{"formula": "orthorhombic C2TiW", "sg": "Amm2", "xc": "PBEsol", "remark": "without LO-TO splitting", "highest-frequency Γ mode without LO–TO splitting [cm^-1]": 710}